Within HSE06, a La-for-Y substitution (LaY) (site 2 of 3) in monoclinic Y3Sc2InN6 (No. 8) (1 out of 6) is found to have a calculated max. energy gap near EF of 1.621 eV and a calculated occupied-unoccupied gap of 1.621 eV. The (11-20) surface of Co2AgCu (R3m) (7.8 Å film) was studied in vdW-DF-cx (remark: doubtful: it includes the strain energy of another functional's geometry), where its surface energy equals 1.9 J/m². Within PBEsol, a Sb-for-Ge substitution (SbGe) (8-fold site) in trigonal Co7Ge3Si (No. 156) (8.33% Sb substitution) is found to have a density of states within about 0.4 eV of the Fermi energy of 1.157 states/eV per atom, a spin polarization near EF of -23.88 %, a total magnetic moment per cell of 9.794 Bohr magnetons and a largest on-site spin moment of 1.017 Bohr magnetons. Mg4ZnSe5 (R3m) was studied in r2SCAN, where its volume equals 25 A^3/atom. Within r²SCAN+rVV10, a (110)-oriented surface of tetragonal Ta2AuAl (No. 123) (d_slab = 6.0 Å) is found to have a density of states within about 0.2 eV of the Fermi energy of 0.731 states/eV per atom. Within PET-OMAD-S (machine-learned potential), tetragonal Hf3RuCu2 (No. 123) is found to have an E_form of -0.3 eV/atom. Within r²SCAN+SOC, a Ti-for-Nb substitution (TiNb) in trigonal niobium disilicide (No. 151) (1 out of 9) (remark: doubtful: it includes the strain energy of another functional's geometry) is found to have an energy of substitution of 0.0 eV. Within PBEsol, KReF6 (Fm-3m) is found to have a density of states within about 0.4 eV of the Fermi energy of 0.524 states/eV per atom, a spin polarization near EF of 99.91 % and a largest on-site spin moment of 1.523 Bohr magnetons. Within HSE06, a (11-20)-oriented surface of rhombohedral potassium hexafluoroarsenate(V) (No. 166) (d_slab = 11.2 Å) is found to have a surface energy of 0.1 J/m². The (101) surface of RbSrCl2Br (P4/mbm) (9.4 Å film) was studied in HSE06, where its surface energy equals 0.2 J/m². Within r2SCAN, RbTlCdSe2 (C2/m) is found to have a me* of 0.58 m0. A (010)-oriented surface of orthorhombic MgNiIn (No. 62) (d_slab = 6.4 Å) was studied in rev-vdW-DF2, where its calculated VBM–CBM gap equals 0.0 eV. Within r2SCAN, a (110)-oriented surface of tetragonal Zr2TiNi (No. 99) (d_slab = 4.4 Å) is found to have a surface energy of 1.6 J/m². Within PBEsol, a (100)-oriented surface of tetragonal LaRhNiSnAs (No. 129) (d_slab = 6.4 Å) (remark: doubtful: the cell's symmetry or starting geometry may have kept it from a lower structure) is found to have a work function φ of 4.0 eV. P substituting for C (next to 1 Al) in Y5Al3C4 (P4/mbm) (1 in 16) was studied in BLYP, where its density of states within about 0.4 eV of the Fermi energy equals 0.329 states/eV per atom. A (10-10)-oriented surface of hexagonal TaNi3 (No. 194) (d_slab = 8.8 Å) was studied in optB86b-vdW, where its density of states within about 0.2 eV of the Fermi energy equals 0.483 states/eV per atom. A (010)-oriented surface of monoclinic Pb4SnS2Se3 (No. 8) (d_slab = 6.4 Å) was studied in PBEsol, where its electron affinity equals 4.0 eV. Within BLYP, a Cu-for-Ni substitution (CuNi) in tetragonal ZrNi2Si2 (No. 139) (1 out of 10) (remark: doubtful: it includes the strain energy of another functional's geometry) is found to have an energy of substitution of 0.8 eV. A neutral O interstitial defect (O_i) in trigonal Ti3S5Te (No. 156) (36-atom host supercell, chemical potentials taken from the elemental phases) was studied in r2SCAN (remark: doubtful: it includes the strain energy of another functional's geometry), where its E_f equals -0.6 eV. Within LDA, a neutral Rb vacancy in RbScF2Cl2 (P4/mmm) (24-atom cell) is found to have a total magnetic moment per cell of 0.925 Bohr magnetons and a largest on-site spin moment of 0.084 Bohr magnetons. V substituting for Ta (site 2 of 3) in Ta5Nb2C7 (R-3m) (20% V) was studied in LDA, where its density of states within about 0.4 eV of the Fermi energy equals 0.369 states/eV per atom. trigonal In2AlNAs2 (No. 156) was studied in r²SCAN+D3(BJ)-ATM, where its density of states within about 0.2 eV of the Fermi energy equals 0.099 states/eV per atom. Cs2ThCl6 (P-3m1) was studied in r²SCAN+rVV10, where its calculated max. energy gap near EF equals 5.206 eV and its calculated occupied-unoccupied gap equals 5.206 eV. tetragonal Be3Cd12AsSe14 (No. 82) was studied in LDA (remark: doubtful: the moment doesn't fit the electron count, so bands are partly filled on this k-mesh), where its largest on-site spin moment equals 0.136 Bohr magnetons. A Sb-for-Te substitution (SbTe) (next to 3 Ga) in a sheet of In2Ga4Te3S3 (1 out of 9) was studied in PBEsol (remark: doubtful), where its work function φ equals 5.4 eV. Within rVV10, a W-for-Mo substitution (WMo) (next to 2 Mo, 5 Se and 1 Te) in monoclinic Mo2Se3Te (No. 6) (1 out of 8) is found to have an energy of substitution of 0.4 eV. Within r2SCAN, a (100)-oriented surface of tetragonal LaRhSn3 (No. 107) (d_slab = 7.1 Å) (remark: doubtful) is found to have a density of states within about 0.2 eV of the Fermi energy of 0.486 states/eV per atom. Within r²SCAN+rVV10, a N-for-Se substitution (NSe) (next to 1 Ta and 2 W) in orthorhombic Ta2NbWSe8 (No. 25) (1 out of 16) is found to have a unit cell dimension a of 3.391 angstrom, a b-axis length of 13.04 angstrom, a lattice parameter c of 5.888 angstrom, a ⟨dNN⟩ (dopant site, 3-fold coordination) of 1.999 angstrom and a ΔV_atom/V_atom of -1.158 %. A (100)-oriented surface of tetragonal PrRu2P2 (No. 139) (d_slab = 8.1 Å) was studied in PET-OMat-S (machine-learned potential), where its surface energy equals 1.5 J/m². A Pd-for-Rh substitution (PdRh) (next to 8 Rh and 4 Ru) in tetragonal Ru4Rh5 (No. 139) (1 out of 15) was studied in HSEsol, where its density of states within about 0.4 eV of the Fermi energy equals 0.678 states/eV per atom. Neutral antisite Te on the Ti sublattice (TeTi) in a sheet of TiGeTe4 (calculated in a cell of 36 atoms) was studied in PBEsol (remark: doubtful), where its electron affinity equals 4.0 eV. Ru3Ir (Imm2) was studied in r2SCAN, where its E_form equals 0.0 eV/atom.